{"compound": "rutile titania", "system": "Hᵢ defect, charge 0, spin 1/2, about C1 symmetry, nucleus: Ti with 6 O at 1.90 to 2.01 Å, 3.56 Å from the atom with the most spin", "method": "PBEsol on HSE06 geometries", "remark": "not checked against measurements", "quadrupole coupling eQVzz/h of ⁴⁷Ti [MHz]": -13.9}